| Compound | Symmetry | Functional | Remark | Result |
|---|---|---|---|---|
| ThBeB | P-6m2 | DFT-r2SCAN | - | maximum local magnetic moment 0.17 μ_B; μ_0M 0.15 T; magnitude of the spin polarization at the Fermi level 32 % |
| CaIrH6 | R3m | DFT-r2SCAN | the magnetic order is undecided | maximum local magnetic moment 0.21 μ_B; μ_0M 0.13 T; magnitude of the spin polarization at the Fermi level 100 % |
| Re1 Ti2 | I4/mmm, tetragonal | DFT-r2SCAN | - | maximum local magnetic moment 0.49 μ_B; μ_0M 0.31 T; magnitude of the spin polarization at the Fermi level 30 % |
| cubic cesium europium chloride | - | r²SCAN+rVV10 | - | maximum local magnetic moment 6.84 μ_B; μ_0M 0.47 T; energy change from FM to the most stable non-FM ordering 1 meV per magnetic atom |
| Sc2Al | P63/mmc | DFT-r2SCAN | - | maximum local magnetic moment 0.32 μ_B; μ_0M 0.14 T; magnitude of the spin polarization at the Fermi level 53 % |
| MnSe | P63/mmc | r²SCAN+rVV10 | - | maximum local magnetic moment 4.33 μ_B; μ_0M 0.00 T; energy change from FM to the most stable non-FM ordering -138 meV per magnetic atom |
| Cr3 In1 Se6 | R3̄, rhombohedral | DFT-r2SCAN | - | maximum local magnetic moment 2.98 μ_B; μ_0M 0.47 T; energy change from FM to the most stable non-FM ordering 5 meV per magnetic atom |
| Ca4 Ni1 Pt1 Y2 | Amm2, orthorhombic | DFT-r2SCAN | - | maximum local magnetic moment 0.10 μ_B; μ_0M 0.07 T; magnitude of the spin polarization at the Fermi level 31 % |
| Cr1 Nb1 P1 | Pnma, orthorhombic | DFT-r2SCAN | - | maximum local magnetic moment 1.78 μ_B; μ_0M 0.53 T; magnitude of the spin polarization at the Fermi level 3 %; energy change from FM to the most stable non-FM ordering 37 meV per magnetic atom |
| Cl2 P1 Zr2 | P6₃/mmc, hexagonal | r²SCAN+rVV10 | - | maximum local magnetic moment 0.15 μ_B; μ_0M 0.07 T; magnitude of the spin polarization at the Fermi level 33 %; energy change from FM to the most stable non-FM ordering 9 meV per magnetic atom |
| Al3 Co2 Ge2 Re1 | P1̄, triclinic | DFT-r2SCAN | - | maximum local magnetic moment 0.55 μ_B; μ_0M 0.08 T; magnitude of the spin polarization at the Fermi level 32 %; energy change from FM to the most stable non-FM ordering 8 meV per magnetic atom |
| Fe2 Si1 V1 | Fm3̄m, cubic | DFT-r2SCAN | - | maximum local magnetic moment 1.45 μ_B; μ_0M 0.00 T; magnitude of the spin polarization at the Fermi level 0.0 %; energy change from FM to the most stable non-FM ordering -92 meV per magnetic atom |
| Cu1 Ti2 | I4/mcm, tetragonal | DFT-r2SCAN | - | maximum local magnetic moment 0.57 μ_B; μ_0M 0.00 T; magnitude of the spin polarization at the Fermi level 0.0 %; energy change from FM to the most stable non-FM ordering -17 meV per magnetic atom |
| Ba1 N2 Ta1 | P4/nmm, tetragonal | DFT-r2SCAN | - | maximum local magnetic moment 0.09 μ_B; μ_0M 0.07 T; magnitude of the spin polarization at the Fermi level 35 %; energy change from FM to the most stable non-FM ordering 5 meV per magnetic atom |
| Cr1 Nd1 O4 Sr1 | I4mm, tetragonal | r²SCAN+U | 4f moments left out | maximum local magnetic moment 2.32 μ_B; μ_0M 0.00 T; energy change from FM to the most stable non-FM ordering -82 meV per magnetic atom |
| La2Ru2I | R-3m | r²SCAN+rVV10 | the magnetic order is undecided | maximum local magnetic moment 0.65 μ_B; μ_0M 0.11 T; magnitude of the spin polarization at the Fermi level 15 %; energy change from FM to the most stable non-FM ordering 0.0 meV per magnetic atom |